{"formula": "ZrWMo2N4", "sg": "P2/m", "case": "[010] axis strained uniaxially by -1.5%", "xc": "PBE", "D(E) averaged from about 0.2 eV below to about 0.2 eV above E_F [states/eV per atom]": 0.451}
{"formula": "InGa3O6", "sg": "Cm", "case": "(010) in-plane biaxial strain of +1.5%", "xc": "PBE", "atomic volume [A^3/atom]": 12.2}
{"formula": "Ta2B", "sg": "I4/mcm", "xc": "PBEsol", "formation energy per atom [eV/atom]": -0.56}
{"formula": "YSc3InN5", "sg": "Cm", "case": "+3.6% [010] uniaxial strain, lateral dimensions fixed", "xc": "LDA", "computed electronic band gap [eV]": 0.59}
{"formula": "δ-WN", "sg": "P-6m2", "xc": "PBE", "D(E) averaged from about 0.2 eV below to about 0.2 eV above E_F [states/eV per atom]": 0.525, "average Fermi velocity [10⁵ m/s]": 6.953, "Voigt–Reuss–Hill shear modulus [GPa]": 168.1, "modulus of elasticity (Hill average) [GPa]": 438.9, "elastic stiffness constant C11 [GPa]": 651.9, "elastic stiffness constant C12 [GPa]": 189.8, "expt.": "WN (phase not stated): Young's modulus = 390 GPa (single crystal)"}
{"formula": "GaAl", "sg": "R-3m", "case": "(0001) in-plane biaxial strain of -3%", "xc": "LDA+SOC", "D(E) averaged from about 0.2 eV below to about 0.2 eV above E_F [states/eV per atom]": 0.402}
{"formula": "Ir2Al9", "sg": "P2_1/c", "xc": "PBE", "smallest first-neighbour distance of iridium [Å]": 2.470, "largest Ir–ligand distance in the first coordination shell [Å]": 2.608}
{"formula": "Ga3TeSeS", "case": "sheet, strained +3% along both in-plane axes", "xc": "r2SCAN", "CBM effective mass [mₑ]": 0.19}
{"formula": "Pd3Au3Sn2", "sg": "R-3m", "xc": "PBE", "D(E) averaged from about 0.2 eV below to about 0.2 eV above E_F [states/eV per atom]": 0.406}
{"formula": "W3NbS4Te4", "sg": "Pm", "xc": "r2SCAN+D3(BJ)", "atomic volume [A^3/atom]": 22.5}
{"formula": "LuAl3C3", "sg": "P6_3/mmc", "xc": "MACE-MPA-0 (machine-learned potential)", "atomic volume [A^3/atom]": 12.1}
{"formula": "Li2RhAlO4", "sg": "P-3m1", "xc": "GW (G₀W₀@PBE)", "computed electronic band gap [eV]": 2.30}
{"formula": "Ta2Ru2PtCo3", "sg": "C2/m", "xc": "MACE-MPA-0 (machine-learned potential)", "atomic volume [A^3/atom]": 13.8}
{"formula": "BaSrCr2O6", "sg": "Fm-3m", "case": "(001) in-plane biaxial strain of +2%", "xc": "PET-OMat-S (machine-learned potential)", "atomic volume [A^3/atom]": 12.4}
{"formula": "MoSeTe", "sg": "P-3m1", "case": "+2.4% biaxial (0001) strain at constant perpendicular cell length", "xc": "rev-vdW-DF2", "remark": "doubtful", "CBM effective mass [mₑ]": 0.83}
{"formula": "Ta2Nb5VN8", "sg": "P3m1", "xc": "r2SCAN", "atomic volume [A^3/atom]": 12.8}